DFT results

transition-state theory on rev-vdW-DF2//r²SCAN+rVV10 gives the ligand transfer F* + BF2Cl → Cl* + BF3, which hands Cl to a top Si atom (originally bonded to 3 O and 1 F) on α-cristobalite SiO2(101) with 4.9 F per nm² (1.63 nm² cell) (remark: r2SCAN+rVV10 missed its lab check on barriers) a log10 of the rate per vacant site in s⁻¹ for barrier crossing from the gas phase, 1 Torr and 150 °C of -12.1, a log10 of the rate per vacant site in s⁻¹ for barrier crossing from the gas phase, 1 Torr and 250 °C of -9.6, a log10 of the rate per vacant site in s⁻¹ for barrier crossing from the gas phase, 1 Torr and 350 °C of -7.9, a log10 of the rate coefficient in s⁻¹ for crossing the activation barrier from the adsorbed state, 150 °C of -3.5, a log10 of the rate coefficient in s⁻¹ for crossing the activation barrier from the adsorbed state, 250 °C of -0.7 and a log10 of the rate coefficient in s⁻¹ for crossing the activation barrier from the adsorbed state, 350 °C of 1.2.
transition-state theory on rev-vdW-DF2//r²SCAN+rVV10 predicts that the reaction GeCl2(g) + Cl* → GeCl3* (insertion in a surface bond) at a surface Ge atom on Cl/Ge(001)-(2×1) (2.56 nm² cell) (remark: not checked against measurements) has a log₁₀ of the rate of crossing the barrier from the gas, per free site, in s⁻¹, at p = 1 Torr and T = 300 °C of -1.9, a log₁₀ of the rate of crossing the barrier from the gas, per free site, in s⁻¹, at p = 1 Torr and T = 400 °C of -1.4, a log₁₀ of the rate of crossing the barrier from the gas, per free site, in s⁻¹, at p = 1 Torr and T = 500 °C of -1.1, a lg(k/s⁻¹), adsorbed state → TS, at 300 °C of 7.2, a lg(k/s⁻¹), adsorbed state → TS, at 400 °C of 7.9 and a lg(k/s⁻¹), adsorbed state → TS, at 500 °C of 8.4.
transition-state theory on r²SCAN+rVV10 predicts that the etch step CH3Cl(g) → CH3 (on 1 Si) + Cl (on 1 Si) (CH3Cl breaking its C-Cl bond) on bare silicon (111) surface, 2×2 adatom–rest-atom reconstruction (1.54 nm² cell) (remark: not checked against measurements) has a log10 of the rate per vacant site in s⁻¹ for barrier crossing from the gas phase, 1 Torr and 25 °C of 0.8, a log10 of the rate per vacant site in s⁻¹ for barrier crossing from the gas phase, 1 Torr and 250 °C of 1.2, a log10 of the rate per vacant site in s⁻¹ for barrier crossing from the gas phase, 1 Torr and 600 °C of 1.7, a log10 of the rate coefficient in s⁻¹ for crossing the activation barrier from the adsorbed state, 25 °C of 5.1, a log10 of the rate coefficient in s⁻¹ for crossing the activation barrier from the adsorbed state, 250 °C of 7.8 and a log10 of the rate coefficient in s⁻¹ for crossing the activation barrier from the adsorbed state, 600 °C of 9.2.